First-principles data

With r2SCAN+rVV10, we obtain for CH6Br3CaN3 [Pnma] a mean Bader basin volume (Ca) of 13.5 Å³, a mean Bader basin volume (C) of 4.5 Å³, a mean Bader basin volume (N) of 17.9 Å³, a mean Bader basin volume (H) of 3.4 Å³ and a mean Bader basin volume (Br) of 42.4 Å³.
With r2SCAN, we obtain for Cu2AgAu [Cm] a mean Bader basin volume (Cu) of 11.7 Å³, a mean Bader basin volume (Ag) of 15.8 Å³ and a mean Bader basin volume (Au) of 18.5 Å³.